Simulation summary

When RbKS₃ (Cmc2₁) (under uniaxial strain of +3% in the [001] direction, other dimensions fixed) is calculated with PBEsol (remark: without LO-TO splitting), the ω_max(Γ) is 457 cm^-1.

We ran GFN1-xTB (tight binding) on a 2D sheet of MoSSe and found that its calculated Eg is 1.27 eV.

We ran r²SCAN on Co2NiCu (Imm2) and found that its magnetic moment is 1.06 μ_B/atom.

When ordered PbZr₀.₅Ti₀.₅O₃ (I4mm) is calculated with HSEsol, the calculated Eg is 3.63 eV.

We ran HSE06@PBE on LuTaO4 (P-4m2) (at 10 GPa) and found that its calculated smallest valence-to-conduction band gap at the same k-point is 5.162 eV.

When Nb₈N₅ (Cmmm) is calculated with r²SCAN, the mean density of states in a window of roughly ±0.4 eV centred on EF is 0.505 states/eV per atom.

When Ba2ZrTiO6 (Fm-3m) (-1.2% uniaxial strain along [001]) is calculated with PBEsol, the ρ_calc is 6.282 g/cm^3, the average nearest-neighbour interatomic distance is 2.163 Å, the d_min(Ti–first shell) is 1.952 Å, the longest Ti–X distance (X = first-shell neighbor) is 1.988 Å and the strain averaged over the two transverse directions is 0.295 %.

When LuSc3O6 (R3) is calculated with MACE-MPA-0 (machine-learned potential), the softest optical mode frequency at q = 0 (negative if unstable) is 152.8 cm^-1.

We ran LAK on YLuAl₂O₆ (P2₁/c) (remark: doubtful: it includes the strain energy of another functional's geometry) and found that its formation enthalpy is -3.42 eV/atom.

We ran HSE06@PBE on a sheet of In3Al2GaSe6 (on the lattice of In3Al2GaS6) (remark: doubtful) and found that its valence band maximum below the vacuum level is 6.01 eV.

We ran vdW-DF-cx on cobalt gallate (Fd-3m) (lattice fixed to that of MnGa₂O₄) (remark: doubtful) and found that its average electron effective mass is 0.37 m₀.

We ran r²SCAN on a sheet of WSe2 (-0.5% biaxial strain in its plane) and found that its electron affinity (EA) is 3.60 eV.